{"compound": "Rb2HgGeSe4", "system": "(001) film, about 14 Å thick (on the ordered crystal's own axes), with Te for the outermost Se", "method": "DFT (r2SCAN)", "remark": "doubtful: the cells may differ in a second way, such as a distortion that only some of them made, so their differences needn't come from the stated change", "electron affinity [eV]": 3.68}
{"compound": "MgPSe₃", "space_group": "R3̄, No. 148", "system": "2D form, 3L", "method": "MVS", "electron affinity [eV]": 3.75}